According to ωB97X-D3(BJ), gaseous VCl3(NiPr2)⁺ (singlet, cation of: trichloro(diisopropylamido)vanadium) (remark: the ion is at best metastable) has a ∠(Cl–V–N)_max of 110 °.